Task: estimate the r2SCAN+rVV10 result for the indium tin antimonide InSn2Sb (space group I-42d).
Answer: total DOS at the Fermi energy calculated with SOC 0.02 per eV per atom

Task: estimate the r2SCAN+rVV10 result for Ba4Au2Bi5 intermetallic (space group P2/m).
Answer: total DOS at the Fermi energy calculated with SOC 0.37 per eV per atom

Task: estimate the DFT (r2SCAN) result for the hafnium iron germanide HfFe6Ge6 (space group Immm).
Answer: total DOS at the Fermi energy calculated with SOC 0.39 per eV per atom

Task: estimate the DFT (r2SCAN) result for TaVPt2 intermetallic (space group Cmmm).
Answer: total DOS at the Fermi energy calculated with SOC 0.51 per eV per atom and E_coh with spin-orbit coupling 6.27 eV/atom

Q: What does r2SCAN+rVV10 give for RuAgSb6 (space group C2/m)?
A: The total DOS at the Fermi energy calculated with SOC is 0.43 per eV per atom.

Task: estimate the r2SCAN+rVV10 result for Sc5Te6 (space group C2/m).
Answer: total DOS at the Fermi energy calculated with SOC 0.58 per eV per atom

Q: What does DFT (r2SCAN) give for SrCaPtGa intermetallic (space group Amm2)?
A: The total DOS at the Fermi energy calculated with SOC is 0.59 per eV per atom.

Q: What does DFT (r2SCAN) give for the neptunium americium oxide Np3AmO8 (space group R-3m)?
A: The total DOS at the Fermi energy calculated with SOC is 0.67 per eV per atom.

Task: estimate the DFT (r2SCAN) result for the tungsten iron nitride W3Fe3N (space group Fd-3m).
Answer: total DOS at the Fermi energy calculated with SOC 0.78 per eV per atom and E_coh with spin-orbit coupling 5.95 eV/atom

Q: What does DFT (r2SCAN) give for YIr2Ga3 intermetallic (space group Cmcm)?
A: The total DOS at the Fermi energy calculated with SOC is 0.34 per eV per atom.

Q: What does DFT (r2SCAN) give for TiTaVIr intermetallic (space group Pmmm)?
A: The total DOS at the Fermi energy calculated with SOC is 0.54 per eV per atom and the E_coh with spin-orbit coupling is 6.34 eV/atom.

Q: What does DFT (r2SCAN) give for Mo2FePt intermetallic (space group P4/mmm)?
A: The total DOS at the Fermi energy calculated with SOC is 0.70 per eV per atom.

Task: estimate the DFT (r2SCAN) result for Ba2PtZn7 intermetallic (space group P-4m2).
Answer: total DOS at the Fermi energy calculated with SOC 0.58 per eV per atom

Q: What does r2SCAN+rVV10 give for La6SbAs2Te3 (space group C2/m)?
A: The total DOS at the Fermi energy calculated with SOC is 0.42 per eV per atom.

Q: What does DFT (r2SCAN) give for Ba3Au4In4 intermetallic (space group Immm)?
A: The total DOS at the Fermi energy calculated with SOC is 0.63 per eV per atom.

Task: estimate the r2SCAN+rVV10 result for the francium palladium telluride FrPdTe (space group C2/m).
Answer: total DOS at the Fermi energy calculated with SOC 0.31 per eV per atom

Q: What does DFT (r2SCAN) give for Sc2Ga2Sn intermetallic (space group P4/mbm)?
A: The total DOS at the Fermi energy calculated with SOC is 0.35 per eV per atom.

Q: What does DFT (r2SCAN) give for Pd4Cu7Au intermetallic (space group P-3m1)?
A: The total DOS at the Fermi energy calculated with SOC is 0.31 per eV per atom.

Task: estimate the DFT (r2SCAN) result for triuranium disilicide (space group P4/mbm).
Answer: total DOS at the Fermi energy calculated with SOC 1.23 per eV per atom

Task: estimate the DFT (r2SCAN) result for the palladium platinum antimonide Pd6Pt2Sb (space group Immm).
Answer: total DOS at the Fermi energy calculated with SOC 0.90 per eV per atom

Task: estimate the DFT (r2SCAN) result for the palladium indium telluride Pd2InTe (space group P21/c).
Answer: total DOS at the Fermi energy calculated with SOC 0.28 per eV per atom

Task: estimate the DFT (r2SCAN) result for the hafnium platinum antimonide Hf6PtSb2 (space group P-62m).
Answer: total DOS at the Fermi energy calculated with SOC 0.49 per eV per atom

Q: What does DFT (r2SCAN) give for LaAu3 intermetallic (space group Fm-3m)?
A: The total DOS at the Fermi energy calculated with SOC is 0.27 per eV per atom.

Task: estimate the DFT (r2SCAN) result for Sc3Pt4Si4 (space group Immm).
Answer: total DOS at the Fermi energy calculated with SOC 0.32 per eV per atom and E_coh with spin-orbit coupling 5.79 eV/atom

Task: estimate the DFT (r2SCAN) result for Ti6SnBi intermetallic (space group Amm2).
Answer: total DOS at the Fermi energy calculated with SOC 0.57 per eV per atom

Q: What does r2SCAN+rVV10 give for the cesium europium silver telluride CsEuAg2Te4 (space group P4mm)?
A: The total DOS at the Fermi energy calculated with SOC is 0.37 per eV per atom.

Q: What does r2SCAN+rVV10 give for the thallium manganese vanadium selenide Tl2MnV2Se6 (space group C2/m)?
A: The total DOS at the Fermi energy calculated with SOC is 0.35 per eV per atom.

Task: estimate the DFT (r2SCAN) result for CoIr (space group P4/mmm).
Answer: total DOS at the Fermi energy calculated with SOC 1.01 per eV per atom and E_coh with spin-orbit coupling 5.45 eV/atom

Task: estimate the DFT (r2SCAN) result for Au4La2GeSi3 (space group P-4m2).
Answer: total DOS at the Fermi energy calculated with SOC 0.30 per eV per atom

Task: estimate the DFT (r2SCAN) result for the iridium tin germanide Ir3Sn2Ge2 (space group C2/m).
Answer: total DOS at the Fermi energy calculated with SOC 0.52 per eV per atom

Task: estimate the r2SCAN+U result for Bi2FeF11 (space group Ibam).
Answer: total DOS at the Fermi energy calculated with SOC 0.13 per eV per atom

Q: What does DFT (r2SCAN) give for Sr2PtCu3Ge4 (space group P-4m2)?
A: The total DOS at the Fermi energy calculated with SOC is 0.44 per eV per atom.